compound  space group  case  functional  surface energy [J/m2]
Au$_2$GaAl$_3$  No. 224  (211) face  DFT (r2SCAN)  1.30
Pt$_3$GeO$_8$  No. 12  (201) face  DFT (r2SCAN)  1.28